{"formula": "one NO molecule on free-standing monolayer h-BN with a ten-atom hole (two fused rings) whose 8 rim atoms each carry one H", "case": "the relaxed defect's two sides differ, and one is called the upper", "xc": "RPBE-D3(0) on r2SCAN+rVV10 geometries", "remark": "r2SCAN+rVV10 missed its lab check on the few such cases measured; partly strain, at r2SCAN+rVV10's lattice constant; only a gas that has settled in a well meets a barrier", "ΔE (free gas → permeation TS) [eV]": -0.077}
{"formula": "zinc blende Si0.5Ge0.5", "case": "oxygen interstitial neighboring a vacancy on the germanium sublattice, ordered alloy, charge state 0, C2v symmetry", "xc": "PBEsol at r2SCAN's lattice", "⟨d(O–Si)⟩ (defect O, 2 neighbors, 64-site cell, 1 k-point) [Å]": 1.698}
{"formula": "N on O's site with added H near the interface of amorphous SiO2 on amorphous InGaZnO4 (model 2)", "case": "3.5 Å into the amorphous InGaZnO4 from interface 2", "xc": "DFT (r2SCAN)", "remark": "one site in one model; shallow levels aren't counted; the passivant doesn't stay bonded at the defect; a charge that is stable in HSE06 wasn't tried in r2SCAN", "stable charge state at the a-InGaZnO4 VBM [e]": 1, "stable charge q with the Fermi energy at the amorphous InGaZnO4 conduction-band edge [e]": 0.00}
{"formula": "W substituting for Hf near the a-HfO2/a-SiO2 interface", "case": "site in the amorphous HfO2 film, 0.3 Å off interface 2, CN = 7 (O)", "xc": "TASK", "remark": "one site in one model; includes a wider rearrangement of the stack; not converged with the cell's size; the same calculation in HSE06 missed its lab check", "-1/-2 trap level above the valence band edge of amorphous HfO2 [eV]": 3.12, "-2/-3 trap level above the valence band edge of amorphous HfO2 [eV]": 3.97}
{"formula": "amorphous In-Ga mixed oxide with a molar In-to-Ga ratio of 3:1", "case": "In atom (neighbours O at 2.01, 2.12, 2.16 and 2.23 Å; H at 1.84 Å; nearest metal In at 3.29 Å; 1.84 Å from the defect) at an O vacancy holding two H (charge 0; as two H on metals; the missing O was bonded to 4 In; nearest metals In at 2.2 Å, In at 2.2 Å, In at 2.2 Å, In at 2.4 Å and In at 3.7 Å)", "xc": "DFT (r2SCAN)", "remark": "not checked against measurements; a learned potential made the glass; with the core hole its sign may differ", "In 1s XPS binding energy shift (initial-state approximation) referenced to the mean of all In sites in the defect-free film [eV]": 0.27, "defect-induced initial-state shift in the In 1s binding energy of the same atom [eV]": 0.16}
{"formula": "α-quartz SiO2", "case": "silicon-site zirconium neighboring oxygen-site sulfur, charge -1, spin 1/2, about C1 symmetry, nucleus: O with 2 Si at 1.61 to 1.62 Å, 3.49 Å from the atom with the most spin", "xc": "r2SCAN on HSE06 geometries", "remark": "in a test radical the isotropic part was over 25% off the all-electron value", "¹⁷O Fermi contact term [MHz]": -14.9, "uniaxial hyperfine constant b of the oxygen-17 nucleus (A∥ = a + 2b) [MHz]": -0.97}
{"formula": "rhodium (111) surface, bare before adsorption, with 8.0 × 10¹⁴ Br atoms/cm² adsorbed", "case": "surface area of 0.75 nm² per cell", "xc": "r2SCAN+rVV10", "remark": "from a provisional projection; r2SCAN+rVV10's magnetism here may be an artefact", "mean ICOHP per Br–Rh bond, added Br with 2 Rh neighbours [eV]": -1.97, "ICOBI-derived mean bond order of Br–Rh bonds formed by added Br having 2 Rh in the first coordination shell": 0.33}
{"formula": "ZnEt2 adsorbed on AlN(0001), with three F for every four top Al atoms", "case": "molecular adsorbate, areal density 1.00 nm⁻²", "xc": "r2SCAN+rVV10", "remark": "the slab has an unscreened polarization field; at best metastable, as a reacted form is lower in r2SCAN+rVV10; a bond of the surface opens", "adsorbate net charge from Bader analysis [e]": 0.07, "VL shift upon adsorption [eV]": -0.42}
{"formula": "Mg_6 on bare Ge(100)-p(2×2) with tilted (buckled) dimers", "case": "without surface reaction", "xc": "rev-vdW-DF2", "remark": "the same calculation in r2SCAN+rVV10 missed its lab check; an atom lies within the surface; may include a change of the surface itself; a larger cell may hold a lower, longer shape; rests on an intact structure that is metastable against reacting with the surface; the flat form isn't level", "heaped or upright minus flat-lying energy difference [eV]": 0.58}
{"formula": "bare Ta(110) surface", "case": "ordered monolayer of the carboxylic acid C13H26O2 (R-COOH → RCOO* + ½ H2, R = dodecyl), 4.35 molecules/nm², 1 per cell", "xc": "rev-vdW-DF2", "remark": "a carboxylate has bent over, and binds through its carbon too", "average number of bonds formed with the substrate [per molecule]": 9}
{"formula": "amorphous InGaZnO4 generated with a cooling rate of 3 K/ps", "case": "O atom (neighbours Ga at 1.84 Å (which has 4 O), Zn at 2.02 Å (4 O), In at 2.18 Å (5 O), Zn at 2.20 Å (5 O)), non-defective cell, melt-quench realization 5, spectrum broadened by 1 eV, photon energies calibrated using the experimental ZnO peak", "xc": "r2SCAN with half a core hole", "remark": "not checked against measurements; a learned potential made the glass", "σ_peak (O K-edge absorption, 1st of 2 peaks) [Mb]": 1.21, "σ_peak (O K-edge, 2nd of 2 peaks) [Mb]": 0.94}
{"formula": "diamond cubic Si", "sg": "Fd-3m", "case": "Rh on Si's site, neutral, 1 unpaired electron", "xc": "HSE06 (partly with r2SCAN force constants) + T-matrix and Boltzmann transport", "remark": "the same calculation in r2SCAN missed its lab check; leaves out scattering by the defect's spin or reorientation; rough, as its electronic state depends on the k-points", "phononic thermal conductivity at 300 K with 1 × 10¹⁷ defects per cubic centimeter [W/(m·K)]": 169, "k_L (300 K, defect conc. 1e18 cm⁻³) [W/(m·K)]": 151, "lattice thermal conductivity at 300 K for a defect concentration of 1 × 10¹⁹ cm⁻³ [W/(m·K)]": 104, "lattice contribution to the thermal conductivity at 300 K with 1 × 10²⁰ defects per cm³ [W/(m·K)]": 42.1}
{"formula": "amorphous indium gallium zinc oxide with an atomic ratio of In:Ga:Zn = 1:1:4", "case": "Zn atom (bonded to 5 O; 3.99 Å from the defect) at interstitial H (charge -1; as H on metal; nearest metals In at 1.8 Å, In at 2.1 Å, Zn at 2.2 Å, Zn at 2.4 Å and Zn at 3.2 Å)", "xc": "LAK on r2SCAN geometries", "remark": "such values missed their lab check; a learned potential made the glass; usually not the lowest form at this charge", "⁶⁷Zn NMR quadrupolar coupling parameter C_Q [MHz]": -13.0}
{"formula": "aqueous reaction of H2SO5 with GeH2(OH)-GeH3 (a model cluster for germanium) that oxidizes the Ge–Ge bond", "case": "stepwise oxidation mechanism, with 3 additional explicit waters, etchant as a preformed complex at 1 M", "xc": "ωB97M-V/C-PCM//B3LYP-D4", "remark": "this method missed its lab check; B3LYP-D4 and ωB97M-V disagree, so the saddle may be misplaced; probably too high, as this functional overestimates saddles with a long O-O bond; ωB97M-V's barriers for Ge and SiGe are far above those from measured etch rates", "Gibbs free energy barrier at 25 °C (largest rise from the reactants or any preceding minimum) [kJ/mol]": 131.2, "log10 of the pseudo-first-order Eyring rate constant per bond in s⁻¹ at 25 °C and 1 mol/L preassociated etchant": -10.2}
{"formula": "aqueous-phase scission of the tungsten–oxygen bond in WO2(OH)-OWO2OH (a molecular model for WO3) by NH3", "case": "extra explicit waters: 3, etchant: 1 M, path: new group binds to the metal first", "xc": "ωB97M-V/SMD//B3LYP-D4", "remark": "this method missed its lab check; the metal has fewer neighbors than in many solids, so may react far more easily than its film; the metal may hold too few waters; ωB97M-V's barriers on metals are below measured ones; forms with a further bridge, which can be much lower, were left out", "Gibbs free energy barrier at 25 °C (largest rise from the reactants or any preceding minimum) [kJ/mol]": 53.7, "log10 of the reaction rate per bond in 1/s from the Eyring equation at 25 °C with 1 M etchant": 3.4}
{"formula": "wurtzite GaN with 2.08% Li and 4.17% Hf on the cation sublattice", "case": "zero stress, single Ga45Hf2LiN48 SQS, homogeneous polarization switching via the nonpolar h-BN-like phase", "xc": "r2SCAN+rVV10", "remark": "this method missed its lab check; real films switch at far lower fields", "ideal coercive field from the steepest point of the switching energy profile, forward [MV/cm]": 34.9, "intrinsic coercive field for backward switching, from the steepest slope of the energy path [MV/cm]": 34.9}